DFT results

Cl⁻ formation from gaseous BCl(OH2) by electron-induced ion-pair dissociation, leaving B(OH2)⁺ by PBE0-D3(BJ)//ωB97X-D3(BJ) (remark: not checked against measurements) → 0 K thermochemical limit for the reaction 7.92 eV